Calculated properties

| Formula | System | Method | Remark | Result |
|---|---|---|---|---|
| bare Mo(110) slab | C atom (bonded to 3 C and Ru; C-C 1.41 to 1.50 Å, C-Ru 2.20 Å; one of 2 alike) of intact adsorbed (2,4-dimethylpentadienyl)(ethylcyclopentadienyl)ruthenium, at a coverage of 0.89/nm² | RPBE ΔSCF on r2SCAN+rVV10 geometries | its lab check passed, but had no case like this; partly dissociated, with a bond stretched by over 18% | core-level C 1s binding energy (from the Fermi level, calibrated to one measured line) 284.83 eV |
| bare W(110) | C atom (bonded to 3 H and O) of intact adsorbed MeOH, coverage 0.88 per nm² | RPBE ΔSCF on r2SCAN+rVV10 geometries | its lab check passed, but had no case like this | core-level C 1s binding energy (from the Fermi level, calibrated to one measured line) 286.51 eV |
| pristine RuAl(110) | C atom (in C8H10O2Ru; bonded to O and Ru, and to 2 Ru and Al of the surface; one of 2 alike) of reacted tricarbonyl(2,3-dimethylbutadiene)ruthenium (split into C8H10O2Ru (on Al and Ru) and CO (on Ru)), at a coverage of 1.00/nm² | r2SCAN ΔSCF on r2SCAN+rVV10 geometries | its lab check passed, but had no case like this; other products may be lower | core-level C 1s binding energy (from the Fermi level, calibrated to one measured line) 285.18 eV |
| amorphous SiO2 with 4.1 OH per nm² | C atom (in C3H7ClSi; bonded to 3 H and C) of the adsorbed product of the step O-H* + O-Si(nPr)Cl2* → (O)2Si(nPr)Cl* + HCl (earlier: Si(nPr)Cl3 binds at O-H and loses Cl as HCl), coverage 0.69 per nm² | HSE06 ΔSCF on r2SCAN+rVV10 geometries | its lab check passed, but had no case like this; one small patch, and a learned potential made the glass; the surface is metastable, as it has a lower form; the product may have lower forms | core-level C 1s binding energy (from the vacuum level of the adsorbate-free surface, calibrated to one measured line) 290.37 eV |
| (2×2)-O/Ru(0001) (0.25 ML, hcp hollow) | C atom (in C2H6N; bonded to 3 H and N; C-N 1.46 Å) of the adsorbed product of the step SiMe3(NMe2) → SiMe3* + NMe2*, at a coverage of 0.99/nm² | RPBE ΔSCF on r2SCAN+rVV10 geometries | its lab check passed, but had no case like this; the product may have lower forms | core-level C 1s binding energy (from the Fermi level, calibrated to one measured line) 285.31 eV |
| fluorinated (-111) surface of monoclinic HfO2 with 18.3 F atoms per nm² | C atom (bonded to 3 H and N; one of 4 alike) of intact adsorbed SiMe2(NMe2)2, at a coverage of 0.76/nm² | PBEsol ΔSCF on r2SCAN+rVV10 geometries | its lab check passed, but had no case like this; the surface is metastable, as it has a lower form; a bond of the surface opens | core-level C 1s binding energy (from the vacuum level of the adsorbate-free surface, calibrated to one measured line) 292.79 eV |
| am-Al2O3 with a surface OH concentration of 7.2 per nm² | C atom (bonded to 4 C) of intact adsorbed tBuCOOH, at a coverage of 0.90/nm² | PBEsol ΔSCF on r2SCAN+rVV10 geometries | one small patch, and a learned potential made the glass; the surface is metastable, as it has a lower form | core-level C 1s binding energy (from the vacuum level of the adsorbate-free surface, calibrated to one measured line) 291.33 eV |
| Si3N4(0001) (β phase, NH2: 6.0 nm⁻², NH: 6.0 nm⁻²) | C atom (in C5H5Ru; bonded to H, 2 C and Ru; one of 5 alike) of the adsorbed product of the step N-H* + RuCp2 → N-Ru(C5H5)* + CpH, at a coverage of 0.67/nm² | r2SCAN ΔSCF on r2SCAN+rVV10 geometries | its lab check passed, but had no case like this; the product may have lower forms | core-level C 1s binding energy (from the vacuum level of the adsorbate-free surface, calibrated to one measured line) 288.94 eV |
| bare Si(100) slab with p(2×2) dimer buckling | C atom (in C3H9Si; bonded to 3 H and Si; one of 3 alike) of the adsorbed product of the step SiMe3Cl → SiMe3* + Cl*, at a coverage of 0.85/nm² | HSE06 ΔSCF on r2SCAN+rVV10 geometries | its lab check passed, but had no case like this; the product may have lower forms | core-level C 1s binding energy (from the vacuum level of the adsorbate-free surface, calibrated to one measured line) 289.00 eV |
| pristine NiAl(110) | C atom (bonded to 3 H and C; one of 3 alike) of intact adsorbed GaEt3, at a coverage of 1.08/nm² | PBEsol ΔSCF on r2SCAN+rVV10 geometries | its lab check passed, but had no case like this; at best metastable, as a reacted form is lower | core-level C 1s binding energy (from the Fermi level, calibrated to one measured line) 284.29 eV |
| bare monoclinic ZrO2(-111) | C atom (bonded to 2 H, C and S) of intact adsorbed EtSH, coverage 0.75 per nm² | PBEsol ΔSCF on r2SCAN+rVV10 geometries | its lab check passed, but had no case like this | core-level C 1s binding energy (from the vacuum level of the adsorbate-free surface, calibrated to one measured line) 290.83 eV |